W4S5Se3 (Pm)
functional: r²SCAN
calculated band gap: 0.98 eV

LaKSiS4 (P2_1/m), ε = -1.5% along [100], all other strain components zero
functional: HSE06@PBE
calculated band gap: 3.82 eV

WNbGeSi3 (Cm), at 8 GPa
functional: r²SCAN
calculated band gap: 0.00 eV

PbCdTe2 (P3m1)
functional: r²SCAN
remark: doubtful
calculated band gap: 1.06 eV

ordered Ge0.25Si0.75 (R3m), at 1 GPa
functional: HSE06@PBE
calculated band gap: 1.08 eV

Si3Ge2Sn (P3m1)
functional: LAK
calculated band gap: 0.50 eV

NbLaSe4 (I4_1/a), ε_biax = -2% in the (001) plane
functional: HSE06@PBE
calculated band gap: 1.79 eV

alpha-quartz SiO2, under biaxial strain of -1.5% in the (0001) plane, other dimensions fixed
functional: HSE06
calculated band gap: 7.52 eV
experiment: unstrained SiO2 (quartz, P3121): band gap 9.0 eV (approximate)